substitutional W on the Ga site plus added H near the a-SiO2/a-InGaZnO4 heterointerface (interface model 2) (6.8 Å into the a-InGaZnO4 from interface 1) was studied in DFT (r2SCAN) (remark: one site in one model; this method missed its lab check), where its r(O-H) at charge +4 equals 1.003 Å, its harmonic-approximation O-H stretch wavenumber ν̃ at q = +4 equals 2931 cm⁻¹, its anharmonic O-H stretch wavenumber, charge state +4 equals 2427 cm⁻¹, its O-D stretch frequency in the harmonic approximation, charge state +4 equals 2134 cm⁻¹ and its anharmonic O-D stretch wavenumber at charge state +4 equals 1881 cm⁻¹.